According to optB86b-vdW, CsSb4O6Cl (space group P6/mmm, No. 191) has a calculated density of 4.52 g/cm^3 and a decomposition energy (negative if stable) of 73 meV atom⁻¹. According to r²SCAN, Cs3Rb4GdO5 (space group P1) (species: H2O O2) has an energy liberated on incorporation of H2O of 2.78 eV per molecule, a gravimetric H2O uptake in the first step of 2.8 %, an energy liberated on incorporation of O2 of 2.64 eV per molecule and a gravimetric O2 uptake in the first step of 2.5 %. According to r2SCAN+rVV10, VS (space group Pmmn) has a formation energy per atom of -1.23 eV atom⁻¹. In the lab, VS (B8, P63/mmc) shows a formation enthalpy of -188 kJ/mol (298 K). At the r²SCAN level, LaCu (space group Pm-3m, No. 221) shows a calculated density of 6.93 g/cm^3, a cohesive energy (E_coh) of 4.02 eV atom⁻¹ and a N(E_F) of 0.676 per eV per atom. At the r²SCAN level, the (21-30) surface of Ba3Ir2Ga (space group P63/mmc) shows an electron work function of 2.25 eV. According to PBEsol, Si: the Si(001) surface with 1 N and 3 H added, structure 941d96 has an E − E_start of -1.65 eV. According to HSE06+D3, Ga2TeSe2 (space group I41md, No. 109) has a calculated electronic band gap of 2.42 eV. According to LDA, Pd2InAl (space group P21) has a formation energy per atom of -0.73 eV atom⁻¹. According to r2SCAN+rVV10, a (0 0 1)-oriented surface of matlockite (PbClF) (space group P4/nmm, No. 129) has a semilocal IP of 7.73 eV and a depth of the conduction band minimum below the vacuum level in semilocal DFT of 3.83 eV. At the r²SCAN level, SrHCl (space group P4/nmm, No. 129) shows a total magnetic moment per atom of 0.00 μB/atom. At the r²SCAN level, Ir6Sn4GeB2 (space group Amm2, No. 38) shows a total magnetic moment per atom of 0.00 μB/atom. According to HSE06 defect energies with mass action, WSe2 with 10^20.6 niobium dopant atoms per cubic centimetre, synthesized at 1100 °C with the anion share set to 0.65 has a log₁₀ of the hole density in cm⁻³ of 20.60 and a solute supersaturation Δμ of -0.291 eV.